r2SCAN+SOC run on tetragonal YC2 (I4/mmm), Mo substituting for Y, 1 in 16 finished: electronic density of states near the Fermi level (within about 0.4 eV) = 0.243 states/eV per atom